First-principles data

the RPA on a second structure type (on r2SCAN's orbitals) gives NaCdAs (P63mc) a relative energy of the half-Heusler form by the RPA of 13 meV per atom.

r2SCAN gives CrBe3 (Pm-3m) a shear modulus of 146 GPa and a Young's modulus of 339 GPa.

r2SCAN+rVV10 gives Zn3ZrS5 (C2/m) a volume of 20.9 Å³/atom.

r2SCAN predicts that SrCaLu2O5 (Pbam) has a density of 7.24 g/cm³ and a cohesive energy of 6.48 eV/atom.

HSE06 predicts that Ag3HSe2O8 (P-1) has a calculated least direct gap of 2.95 eV.

r2SCAN predicts that Sc2CO (R-3m) has a density of 4.09 g/cm³, a cohesive energy of 6.75 eV/atom and a states at Fermi level of 0.022 per eV per atom.

r2SCAN+U predicts that BiFe3O6 (Pna21) has a volume of 12.1 Å³/atom.

r2SCAN gives Li3BaHoO4 (P21/m) (remark: 4f levels left out) a calculated least direct gap of 3.89 eV.

r2SCAN gives Mg3ZnS4 (P-43m) a formation energy of -1.47 eV/atom.

r2SCAN+U gives V3(PO4)2 (P4332) a bulk modulus of 145 GPa.

r2SCAN+rVV10 predicts that the Cs8O(N3)3(SeO4)F (011) surface (P1) has a surface energy of 0.23 J/m2.

r2SCAN+U predicts that Rb7Mn2I11 (C2/c) has a formation energy of -1.45 eV/atom.

r2SCAN predicts that Os3ReO8 (Immm) has a formation energy of -1.15 eV/atom.

r2SCAN+U predicts that NiO (P63/mmc) has a density of 6.72 g/cm³. Experiment gives NiO (Fm-3m) a density of 6.67 g/cm³ (slightly nickel-deficient).

r2SCAN gives InAlSn (P3) a magnetic moment of 0.00 μB/atom.

r2SCAN+rVV10 gives SnMoN2 (Pmn21) a formation energy of -0.29 eV/atom.

HSE06+D3 predicts that BiCuNi2O6 (Cmmm) has a largest atomic moment of 1.68 μB, a magnetisation of 0.00 T and a lead of parallel spins over the best other order of -18 meV per magnetic atom.

r2SCAN gives Cu3MoO6 (Pa-3) a density of 5.47 g/cm³, an energy above competing phases of 23 meV/atom and a cohesive energy of 4.71 eV/atom.

HSE06 fit to orders, Monte Carlo gives Fe8O9(OH)6 (C2) (transition: Néel) a Néel temperature by the fit to orders in HSE06 of 533 K.

r2SCAN+rVV10 gives Sn2VO3(BO3) (Pc) a volume of 11.7 Å³/atom.

r2SCAN gives MnCoRu4Sn2 (P4/mmm) a magnetic moment of 0.99 μB/atom.

r2SCAN+U+rVV10 predicts that Y2CoSnO6 (Ibca) has a density of 5.67 g/cm³ and an energy above competing phases of 109 meV/atom.

r2SCAN gives Ta2Cr2C3 (R-3m) a formation energy of -0.37 eV/atom.

r2SCAN gives MnO3 (Pm-3m) a largest atomic moment of 1.42 μB, a magnetisation of 0.00 T, a size of the spin polarisation at Fermi level of 0.00 % and a lead of parallel spins over the best other order of -79 meV per magnetic atom.